DFT results

Calculations on a Ga atom (bonded to 4 O; 3.64 Å from the defect) at interstitial H (charge -1; as a hydroxyl; nearest metals Zn at 2.4 Å, In at 2.7 Å, Ga at 2.7 Å, Zn at 2.7 Å and In at 2.8 Å) in non-crystalline In–Ga–Zn oxide with [In]:[Ga]:[Zn] = 1:3:2 with HSE06 on r²SCAN geometries (remark: such values missed their lab check; a learned potential made the glass; metals trap two of the electrons, and in HSE06 such forms are almost never as stable as charge +1; includes a lasting rearrangement of the glass) yield a ⁷¹Ga NMR quadrupolar coupling parameter C_Q of -14.7 MHz.

With scalar-relativistic r²SCAN, we obtain for the rubidium–iridium neutral-atom pair in isolation (lowest-energy state found, zero impact parameter, as a function of c.m. collision energy) (remark: not checked against measurements) a distance of closest approach r0 at E = 300 eV of 0.944 Å, a distance of closest approach r0 at E = 1000 eV of 0.702 Å and a distance of closest approach r0 at E = 3000 eV of 0.516 Å.

With RPBE//rev-vdW-DF2, we obtain for Ir(acac)3(ad) → Ir(acac)2(ad) + acac(ad) at the iridium (111) surface (acac: acetylacetonate) (remark: the barrier may be far too high, as the path may not begin at the reactant's lowest pose; DFT didn't follow the whole path; the reactant is unbound in this method, so this means little) a reaction barrier measured from the adsorbed reactant of 1.28 eV.

With transition-state theory on rev-vdW-DF2//r²SCAN+rVV10, we obtain for the reaction O-H* + HfCp(NMe2)3 → O-Hf(C5H5)(NMe2)2* + HNMe2 (HfCp(NMe2)3 = (cyclopentadienyl)tris(dimethylamido)hafnium) at a full inhibitor layer of trichloro(propyl)silane (bound by Si(nPr)Cl3 + H* → SiC3H7Cl2* + HCl; 2.5 per nm²), less one molecule per cell, on a-HfO₂ slab with 6.7 surface OH per nm² (1.19 nm² supercell, gas pressure 10 Pa) (remark: not checked against measurements; a surface atom is drawn up, over an unknown barrier; from a constrained structure, not a true saddle; one patch of a glass that a learned potential made; the top may be a constrained point on the way into the layer; with estimated vibrations) a log10 of the site-normalised net rate (s⁻¹) at 150 °C, parallel reactions not considered of -13.7, a log10 of the site-normalised net rate (s⁻¹) at 250 °C, parallel reactions not considered of -12.5 and a log10 of the site-normalised net rate (s⁻¹) at 350 °C, parallel reactions not considered of -11.6.

With rev-vdW-DF2//r²SCAN+rVV10, we obtain for the reaction Hf* + 4 F* + 3 Al(CH3)3(g) → Hf vacancy + HfF(CH3)3(g) + 3 AlF(CH3)2(g) at a top Hf atom (originally bonded to 6 F) on amorphous HfF4 (1.39 nm² cell) (remark: r2SCAN+rVV10 missed its lab check on which materials etch; one site of one small amorphous model) a net reaction energy per atom removed of 2.97 eV.

With a collision-limit estimate on r²SCAN-D4//PBE0-D3(BJ) with Lindemann falloff, we obtain for the gas-phase reaction cyclo[C(CH2CH3)CH2CH2CHCHCH] → cyclo[C(CH2)CH2CH2CHCHCH] + CH3 (remark: not checked against measurements) an upper-limit log10 k (k in s⁻¹) at 300 °C with 100 Pa of N₂ as bath gas of -3.2.

Calculations on gaseous AlF(NH2)⁺ (cation of: amidofluoroaluminium) with ωB97M-V//ωB97X-D3(BJ) yield a ground-state multiplicity of 1.

Calculations on the Si_Ga defect in GaAs (gallium arsenide) (net charge +1 e) with PBEsol (partly with r²SCAN force constants) + T-matrix (remark: not checked against measurements; the defect's scattering is probably a little low; a weak resonance can come from the cell's size) yield a phonon-scattering resonance frequency f_res of 3.3 THz.

With r²SCAN+rVV10//rev-vdW-DF2, we obtain for decomposition of surface-bound cyclo[C(CH(CH₃)₂)CH₂CH₂CH(CH₃)CHCH] to adsorbed cyclo[C(CH(CH₃)₂)CH₂CH₂C(CH₃)CHCH] and adsorbed H over Ru(101̄1) (remark: the same calculation in rev-vdW-DF2 missed its lab check) a reaction barrier measured from the adsorbed reactant of 0.15 eV.

With HSE06 (relaxed in HSE06), we obtain for hydrogen interstitial defect in amorphous In-Ga-Zn oxide of metal composition In:Ga:Zn = 2:3:1 (N = 174 atoms, sample 4, EF − E_CBM = 0, with respect to ½H₂) (remark: a learned potential made the glass; the activation energy is too high, to judge by measurements) an E_f + Em (lowest formation energy, long-range migration barrier), q = +1 of 0.33 eV.

With r²SCAN with semicore states, we obtain for an O atom (bonded to 2 In and 2 Zn at 1.97 to 2.19 Å) in non-crystalline In-Zn oxide of metal composition In:Zn = 2:1 (pristine structure from quench run 2) (remark: such values missed their lab check; a learned potential made the glass) a C_Q(¹⁷O) of 3.31 MHz.

With scalar-relativistic Hartree-Fock, we obtain for the calcium–platinum neutral-atom pair in isolation (lowest electronic state found, relative to the separated-atom limit) (remark: not checked against measurements; lacks spin-orbit coupling, which matters here) a pair interaction energy at an interatomic distance of 1.6 Å of 9.720 eV, a pair interaction energy at an interatomic distance of 1.8 Å of 3.690 eV and a pair interaction energy at an interatomic distance of 2 Å of 1.123 eV.

Calculations on a Zn atom (bonded to 4 O; 2.47 Å from the defect) at an O vacancy (charge +2; the missing O was bonded to 1 Ga and 3 Zn; nearest metals Zn at 2.0 Å, Zn at 2.3 Å, Zn at 2.5 Å, Ga at 3.2 Å and Ga at 3.2 Å) in non-crystalline Ga-Zn oxide of metal composition Ga:Zn = 1:1 with DFT-r2SCAN (remark: such values missed their lab check; a learned potential made the glass; includes a lasting rearrangement of the glass) yield a zinc-67 quadrupolar coupling C_Q of 32.8 MHz and an EFG asymmetry parameter η of 0.72.

With r²SCAN + one-dimensional multiphonon theory with HSE06 coupling, we obtain for the Mo_Zr defect in monoclinic O₂Zr (net spin moment: 0 μB for charge +2, 1 μB for charge +1) (remark: other routes probably dominate; such values missed their lab check badly, and real capture can be far faster) an electron capture cross section by direct multiphonon emission at 300 K for the defect in charge state +2 of 6.3e-21 cm².

Calculations on the aqueous half-reaction [Sn(OH)(H2O)5]³⁺ + 2 e⁻ ⇌ [Sn(OH)(H2O)3]⁺ + 2 H2O with ωB97M-V/C-PCM//B3LYP-D4 with no outer waters and a literature proton hydration energy (remark: the same calculation in ωB97M-V/SMD missed its lab check) yield a standard electrode potential relative to the standard hydrogen electrode (SHE) of 1.49 V.

Calculations on an N atom (bonded to 1 Al at 1.86 Å and 3 Ga at 1.92 to 1.96 Å; 1.1 Å into the GaN from the interface at the N face (000-1) of GaN) in a stack of Al₂SiO₅-on-GaN heterostructure with (0001) substrate orientation with r²SCAN ΔSCF on HSE06 geometries (remark: atoms' shifts narrowly missed their lab check; one small model of the interface) yield a N 1s chemical shift from the average binding energy in the bulk-like region of the GaN of -0.21 eV.

Calculations on the Zr_Ge defect in Ge (Δμi = 0 for all elements, relative to the elemental phases) with r²SCAN with HSE06 band edges (remark: an unsure finite-size correction; not checked against measurements) yield a formation energy (EF = Eg/2) of 1.45 eV and an equilibrium charge state for a mid-gap Fermi level of 0.00 e.

Calculations on the reaction O-H* + HfCl4 → O-HfCl3* + HCl at a full inhibitor layer of methanesulfonic acid (bound by MeSO3H + OH* → CH3SO3* + H2O; 3.4 per nm²) on amorphous SiO2 with 4.1 OH per nm² (1.45 nm² cell) with rev-vdW-DF2//r²SCAN+rVV10 (remark: not checked against measurements; one patch of a glass that a learned potential made; the slab has a lower form) yield an apparent barrier (transition state vs. separated reactants) of 0.69 eV, an ETS − EIS, with the adsorbed state as initial state (IS) of 1.69 eV, a change in transition-state energy on inhibition, inhibited minus uninhibited, most favourable site on each surface of 1.16 eV, a ΔEr for forming the adsorbed products from the non-interacting reactants of 0.64 eV and a net reaction energy with reactants and products at infinite separation of 0.06 eV.

With B2GP-PLYP-D3(BJ)//ωB97X-D3(BJ), we obtain for the gas-phase dissociative electron attachment e⁻ + InMe2(NC4H8) → InMe(NC4H8)⁻ + CH3 (ligand: pyrrolidino) (remark: not checked against measurements) a thermochemical reaction threshold ΔE(0 K) of 1.03 eV.

With transition-state theory on ωB97M-V//r²SCAN+rVV10, we obtain for the reaction O-H* + Ru(dmbd)(CO)3 → O-Ru(CO)3(dmbd·H)* (Ru(dmbd)(CO)3 = tricarbonyl(2,3-dimethylbutadiene)ruthenium) on a-Ta₂O₅ slab with 4.7 surface OH per nm² (1.27 nm² supercell, gas pressure 10 Pa) (remark: r2SCAN+rVV10 missed its lab check on sticking probabilities; a lower path may exist; one patch of a glass that a learned potential made; the product can fall back, so it assumes a further step that takes 1 s; the slab has a lower form) a log10 of the site-normalised net rate (s⁻¹) at 150 °C, parallel reactions not considered of -1.6, a log10 of the site-normalised net rate (s⁻¹) at 250 °C, parallel reactions not considered of -4.2, a log10 of the site-normalised net rate (s⁻¹) at 350 °C, parallel reactions not considered of -5.9 and a log10 of the site-normalised net rate (s⁻¹) at 450 °C, parallel reactions not considered of -7.2.

With LAK on r²SCAN geometries, we obtain for an In atom (bonded to 5 O; to 6 O without the defect; 3.89 Å from the defect) at an O vacancy (charge +2; the missing O was bonded to 2 In and 1 Ga; nearest metals Ga at 1.9 Å, In at 2.2 Å, In at 2.2 Å, In at 3.4 Å and In at 3.8 Å) in non-crystalline In–Ga–Zn oxide with [In]:[Ga]:[Zn] = 3:1:1 (remark: such values missed their lab check, which had only other elements; a learned potential made the glass; includes a lasting rearrangement of the glass) a ¹¹⁵In C_Q of -312 MHz.

With CCSD(T)//ωB97X-D3(BJ), we obtain for the gas-phase dissociative electron attachment e⁻ + SiHFI → SiHF⁻ + I (remark: not checked against measurements) a thermochemical reaction threshold ΔE(0 K) of 1.11 eV.

Calculations on NiO(CH₂CHCH₂)* → NiO* + CH₂CHCH₂* on Ni(111) with rev-vdW-DF2 yield a r(Ni···C) of the scissile bond in the transition structure of 3.05 Å, a magnitude of the TS imaginary frequency with the slab atoms held fixed of 50 cm-1, a net Bader charge of the adsorbate at the transition state of -0.80 e and a ΔZPE‡ (forward) of -0.01 eV.

Calculations on the reaction SiClF3* → SiClF2* + F* on Si-terminated hexagonal MoSi2(10-11) with rev-vdW-DF2 (remark: not checked against measurements) yield a reaction energy relative to isolated adsorbed species, without coadsorbate interactions of -0.32 eV.

With DD-PBE0 on r²SCAN geometries, we obtain for an additional indium atom in the amorphous SiO₂ matrix (+1 charge state, average over supercells) (remark: the same calculation in r2SCAN missed its lab check; a learned potential made the glass) an Em for migration 10 Å away from the lowest-energy site of 0.81 eV.

With harmonic transition-state theory on RPBE//rev-vdW-DF2, we obtain for the reaction OSiO* → SiO* + O* on Si-terminated IrSi(011) (axes b < a < c) a log10 k_fwd (s⁻¹) at 200 °C of 0.9, a log10 k_fwd (s⁻¹) at 300 °C of 3.1, a log10 k_fwd (s⁻¹) at 400 °C of 4.7 and a log10 of the backward rate constant in site⁻¹ s⁻¹ at 300 °C and unit coverages of 12.9.

Calculations on formation of a rearranged SbOCl₂⁺ ion via e⁻ + SbOCl₃ → SbOCl₂⁺ + Cl + 2e⁻ in the gas phase with ωB97M-V//ωB97X-D3(BJ) (remark: not checked against measurements) yield a thermochemical reaction threshold ΔE(0 K) of 11.85 eV.

With ωB97M(2)//PBE0-D3(BJ), we obtain for the gas-phase reaction SnBr4 + NH3 → SnBr3(NH2) + HBr (remark: not checked against measurements; the saddle lies below the separated products; the barrier from the reactants' complex may be much higher) a HTS − ΣH(separated reactants) at 298 K, one step of 74.1 kJ mol⁻¹.

With vdW-DF2, we obtain for AlCl₃ on a TiN(111) slab whose next N layer is fully exchanged for O (non-dissociative adsorption, θ = 1.08 nm⁻²) (remark: not checked against measurements; an idealized termination; a bond of the surface opens) an adsorption energy E_ads, with ½ E(Al₂Cl₆) as the adsorbate reference of -1.40 eV.

With r²SCAN+rVV10 on rescaled rev-vdW-DF2 geometries, we obtain for In in place of one Cu atom 2.5 Å below the Cu(110) surface (remark: the same calculation in rev-vdW-DF2 missed its lab check on pure metals) an E_subst for In replacing Cu, with μ(In) = E(InH₃, gas) − (3/2)E(H₂, gas) and μ(Cu) = E(solid Cu) per atom of -1.66 eV and a segregation energy E_seg with respect to the same type of site at a depth of 3.7 Å (negative if this site is favoured) of 0.02 eV.

With optB88-vdW//rev-vdW-DF2, we obtain for the reaction H2* → 2 H* on Si/Ti-terminated C54-TiSi2(131) (axes a < b < c) (remark: the same calculation in rev-vdW-DF2 missed its lab check) a reaction barrier measured from the adsorbed reactant of 0.51 eV and a saddle-point energy with respect to the gaseous reactant of 0.13 eV.

Calculations on a C atom (bonded to 3 H and Si; C-Si 1.85 Å) of intact adsorbed SiMe2(NMe2)2 on clean AlN(101̄0) (adsorbed at a surface density of 1.08 × 10¹⁴ per cm²) with HSE06 ΔSCF on r²SCAN+rVV10 geometries (remark: its lab check passed, but had no case like this; at best metastable, as a reacted form is lower) yield a C 1s core ionization energy (relative to the vacuum level of the surface with no adsorbate, calibrated using one experimental peak) of 290.00 eV.